{"formula": "alpha-tungsten monoboride", "sg": "I41/amd, #141", "xc": "TM", "optical reflectivity at a wavelength of 589 nm [%]": 62.89, "real refractive index (589 nm)": 3.738, "optical extinction coefficient at a wavelength of 589 nm": 4.225, "real refractive index (193 nm)": 2.195, "optical extinction coefficient at a wavelength of 193 nm": 2.608}
{"formula": "TaZrAl4", "sg": "F-43m, #216", "case": "in the HfZrAl4 lattice", "xc": "MGGAC", "optical reflectivity at a wavelength of 589 nm [%]": 52.99, "real refractive index (589 nm)": 3.780, "optical extinction coefficient at a wavelength of 589 nm": 3.052, "real refractive index (193 nm)": 1.390, "optical extinction coefficient at a wavelength of 193 nm": 2.615}
{"formula": "Hf4N2AsS", "sg": "P-6m2, #187", "case": "in the Hf4C2AsS lattice", "xc": "r²SCAN", "optical reflectivity at a wavelength of 589 nm [%]": 54.62, "real refractive index (589 nm)": 3.063, "optical extinction coefficient at a wavelength of 589 nm": 3.239, "real refractive index (193 nm)": 1.988, "optical extinction coefficient at a wavelength of 193 nm": 1.578}
{"formula": "CaAgSb", "sg": "Pnma, #62", "case": "+1% (001) biaxial strain", "xc": "GGA-PBEsol", "optical reflectivity at a wavelength of 589 nm [%]": 48.17, "real refractive index (589 nm)": 4.567, "optical extinction coefficient at a wavelength of 589 nm": 2.063, "real refractive index (193 nm)": 1.242, "optical extinction coefficient at a wavelength of 193 nm": 1.802}
{"formula": "Mo3Al2", "sg": "P4/mbm, #127", "case": "at 10 GPa", "xc": "GGA-PBEsol", "optical reflectivity at a wavelength of 589 nm [%]": 47.93, "real refractive index (589 nm)": 3.864, "real refractive index (193 nm)": 1.484, "optical extinction coefficient at a wavelength of 193 nm": 1.802}
{"formula": "HfSiCSn", "sg": "Pmm2, #25", "xc": "GGA-PBEsol", "optical reflectivity at a wavelength of 589 nm [%]": 43.93, "real refractive index (589 nm)": 2.761, "optical extinction coefficient at a wavelength of 589 nm": 2.356, "real refractive index (193 nm)": 1.698, "optical extinction coefficient at a wavelength of 193 nm": 2.123}
{"formula": "V3Al2", "sg": "P4/mbm, #127", "case": "at 10 GPa", "xc": "GGA-PBEsol", "optical reflectivity at a wavelength of 589 nm [%]": 54.62, "real refractive index (589 nm)": 3.835, "optical extinction coefficient at a wavelength of 589 nm": 3.229, "real refractive index (193 nm)": 2.116, "optical extinction coefficient at a wavelength of 193 nm": 1.710}
{"formula": "In5BAs6", "sg": "Pm, #6", "case": "+2% (001) biaxial strain", "xc": "r²SCAN+rVV10", "optical reflectivity at a wavelength of 589 nm [%]": 37.34, "real refractive index (589 nm)": 3.748, "optical extinction coefficient at a wavelength of 589 nm": 1.175, "real refractive index (193 nm)": 1.185, "optical extinction coefficient at a wavelength of 193 nm": 2.430}